Computed values

Crystal & Case & Functional & Remark & Result \\
\hline
Si(001) 2×1 surface without co-adsorbates & reaction BH2* → BH* + H* (decomposition of an adsorbed fragment; the group's H moves to a surface Si atom that is three or more bonds from its site, and its B atom bonds to a surface Si atom that is two bonds from its site) at neighbouring atoms of two dimers in one row (Si-BH2 and Si-H), 2.36 nm² cell & transition-state theory on RPBE//r²SCAN+rVV10 & r2SCAN+rVV10 missed its lab check on barriers; a state with two lone dangling bonds may have a lower, spin-polarized form; the reference surface isn't in its lowest form; the surface rearranged as it relaxed & log10 of the rate constant in s⁻¹ at 400 °C 3.5; log10 of the rate constant in s⁻¹ at 600 °C 5.7; log10 of the rate constant in s⁻¹ at 800 °C 7.1; log10 of the rate constant in s⁻¹ at 1000 °C 8.1 \\
atomic Si overlayer on NiSi$_{2}$(111), Si-terminated surface & 1.15 nm² cell & rev-vdW-DF2 & - & work function Φ at 15.6 nm⁻² 4.77 eV; mean atoms-in-molecules (Bader) net charge per adsorbate at 15.6 per square nanometre 0.04 e \\
amorphous In-Ga-Zn oxide (In:Ga:Zn = 2:1:2) & In atom (bonded to 5 O at 2.08 to 2.20 Å), defect-free, quenched sample 3 & LAK on r²SCAN geometries & such values missed their lab check, which had only other elements; a learned potential made the glass & ¹¹⁵In C_Q -166 MHz \\
BCl$_{3}$ + SiH$_{2}$I$_{2}$ → BCl$_{2}$I + SiH$_{2}$ClI (gas-phase ligand exchange) & - & ωB97X-D3(BJ) & - & singlet TS entropy relative to isolated reactants (T = 298 K, p = 1 bar) -171.1 J/(mol K); zero-point energy correction to the activation enthalpy from separated reactants (singlet pathway) 1.8 kJ mol⁻¹ \\
θ-copper dialuminide & substitutional cadmium impurity at the aluminum site ($\mathrm{Cd_{Al}}$) & r²SCAN & not checked against measurements & defect relaxation volume 5.8 Å3; strain derivative of the formation energy under tensile biaxial strain in the (001) plane -76 meV/%; dE_f/dε (uniaxial stress ∥ [100], tensile ε > 0) -24 meV/% \\
helium–magnesium neutral-atom pair in isolation & lowest electronic state found, head-on collision, by centre-of-mass energy & scalar-relativistic ωB97M-V & not checked against measurements & classical turning point at 1 eV 1.831 angstrom; classical turning point at 3 eV 1.369 angstrom; classical turning point at 10 eV 1.024 angstrom; classical turning point at 30 eV 0.768 angstrom; classical turning point at 100 eV 0.4964 angstrom; classical turning point at 300 eV 0.2866 angstrom \\
amorphous In-Ga-Zn-O (In:Ga:Zn = 2:2:1) & O atom (bonded to 2 In and 2 Ga at 1.92 to 2.28 Å), defect-free, quenched sample 4 & HSE06 on r²SCAN geometries & such values missed their lab check; a learned potential made the glass; the sign means little, as η is near 1 & oxygen-17 quadrupolar coupling C_Q 2.50 MHz \\
polar Pca2₁ phase of HfO$_{2}$ with 3.12 cat.% Co and compensating vacancies on 1.56% of O sites & stress-free, one quasi-random Hf31CoO63 cell & HSE & - & tr(ε^S)/3 (static, relative) 20.6; static dielectric constant along the long a axis at fixed strain 18.3; ε$_{22}$(0), electronic plus ionic, at fixed strain 21.9; static dielectric constant along the polar c axis at fixed strain 21.8 \\
single Rh adatom at an Cu-substituted A-type step of Rh(111), with every second edge atom replaced by Cu & - & RPBE & the same calculation in r2SCAN+rVV10 missed its lab check on metal adatoms; the added element's arrangement is assumed & E$_{ads}$ at the step foot (vs. free atom, negative = bound) -4.582 eV \\
(0001)-oriented wurtzite GaN between shorted (111)-oriented copper electrodes & 8 cation planes thick, fcc Cu strained to fit the film, abrupt single-domain model, planes counted from the interface that the polarization points away from & r²SCAN+rVV10 & not checked against measurements & layer-resolved out-of-plane cation–anion polar shift (cation layer 1) 0.65 angstrom; layer-resolved out-of-plane cation–anion polar shift (cation layer 2) 0.64 angstrom; layer-resolved out-of-plane cation–anion polar shift (cation layer 3) 0.64 angstrom; layer-resolved out-of-plane cation–anion polar shift (cation layer 4) 0.64 angstrom; layer-resolved out-of-plane cation–anion polar shift (cation layer 5) 0.64 angstrom; layer-resolved out-of-plane cation–anion polar shift (cation layer 6) 0.64 angstrom \\
freestanding ZrO$_{2}$ membrane with (101) faces and 8 cation layers, derived from the polar oIII polymorph (Pca2_1) & polar axis c, with 1 × (NH2⁻ added on the positive face and H⁺ added on the negative face) per 37 Å² cell & r²SCAN+rVV10 & not checked against measurements; sensitive to the arrangement of H & vacuum level step across the film (positive-polarization side minus negative-polarization side) 0.17 eV; change in ionization potential relative to the bare film (from the bulk VBM, averaged over both surfaces) -0.53 eV \\
an isolated pair of neutral N and Ca atoms & lowest electronic state found, relative to the separate atoms & scalar-relativistic r²SCAN & not checked against measurements; the basis may hold a barely bound electron too tightly & potential energy of interaction with the atoms 0.5 Å apart 382.4 eV \\